Simulation summary

crystal & space group & case & method & remark & static dielectric constant \\
\hline
rhombohedral ZnAlAsS & R3m, #160 & +1% biaxial strain in the (10-10) plane & PBEsol & doubtful & 11 \\
tetragonal K₂Ba₂BiSb & P4̄m2, #115 & 1 + 1 superlattice & r2SCAN & - & 9 \\
rhombohedral ordered Hg₀.₂₅Zn₀.₇₅S & R3m, #160 & - & r2SCAN & doubtful & 11 \\
cubic Cd₆TiO₈ & Fm3̄m, #225 & - & r2SCAN+D3(BJ) & doubtful & 19 \\
trigonal SrAg₂Te₂ & P3̄m1, #164 & - & LDA & doubtful & 14 \\
cubic BaLu₂O₄ & Fd3̄m, #227 & - & PBEsol & - & 17 \\
LiGaS2 & P-4m2 & - & PBEsol & - & 8 \\
ZrPdGe & F-43m & on the lattice of TiPdGe & PBEsol & doubtful & 21 \\
Ag2CuTaTe4 & P-42m & - & r2SCAN & - & 7 \\
tetragonal CuBS₂ & I4̄2d, #122 & +0.5% uniaxial strain along [110] & r2SCAN & - & 9 \\
tetragonal Ag₂TeI₄ & I4/m, #87 & - & PBEsol & - & 12 \\
monoclinic CsAgO₂ & C2/c, #15 & - & r2SCAN & - & 7 \\
NaIrTe2 & P-3m1 & - & PBEsol & doubtful & 19 \\
monoclinic Sr₂ZrTiO₆ & Pm, #6 & - & r2SCAN+D3(BJ)-ATM & - & 9 \\
triclinic RbSnAlF₆ & P1, #1 & - & PBEsol & - & 17 \\
triclinic ZnGa₂SeSTe₂ & P1, #1 & -1% biaxial strain in the (100) plane & r2SCAN & - & 11 \\